DFT results

an unsupported (010) nanosheet comprising 6 cationic layers of orthorhombic Pca21-HfO$_2$ (polar axis c, 2×1 cell, bare, 1 Si for Hf per 53 Å² cell, dopants in the middle layers) was studied in PBEsol on r2SCAN+rVV10 geometries (remark: not checked against measurements), where its dissolution energy of SiO2 (α-cristobalite) with formation of monoclinic HfO$_2$ equals 0.928 eV per Si.